First-principles data

We ran PBEsol on a neutral silicon vacancy (site 1 of 3) in TiRu₆Si₅ in No. 12 (periodic cell with 36 atoms) and found that its density of states within about 0.4 eV of the Fermi level is 0.234 states/eV per atom.

When a neutral rubidium vacancy in Rb₂KMnF₆ in No. 87 (relative to the pure elements, supercell of 30 atoms) is calculated with r2SCAN+rVV10 (remark: doubtful: it includes the strain energy of another functional's geometry), the defect formation energy is 4.08 eV.